{"formula": "fluorinated monoclinic HfO2(001) with 7.6 × 10¹⁴ bridging F atoms/cm²", "case": "Br atom (bonded to H, and to Hf of the surface) of intact adsorbed HBr, surface coverage 0.95 nm⁻²", "xc": "PBEsol ΔSCF on r2SCAN+rVV10 geometries", "remark": "not checked against measurements; one of several forms of this termination; the surface is metastable, as it has a lower form; at best metastable, as a reacted form is lower", "Br 3d5/2 binding energy shift relative to Br bonded to H in gas-phase HBr [eV]": -0.48}
{"formula": "ZrO2(-111) (monoclinic, hydroxylated, bridging OH at 4.5 nm⁻²)", "case": "Br atom (in Br3Zr; bonded to Zr, and to Zr of the surface) of the adsorbed product of the step O-H* + ZrBr4 → O-ZrBr3* + HBr, surface coverage 0.75 nm⁻²", "xc": "r2SCAN ΔSCF on r2SCAN+rVV10 geometries", "remark": "not checked against measurements; the product may have lower forms", "Br 3d5/2 binding energy shift relative to Br bonded to Zr in gas-phase ZrBr4 [eV]": -2.97, "Br 3d5/2 BE shift, initial-state part (reference: Br bonded to Zr in gas-phase ZrBr4) [eV]": -1.87, "final-state relaxation contribution to the Br 3d5/2 chemical shift from bromine bonded to zirconium in the free ZrBr4 molecule [eV]": -1.10}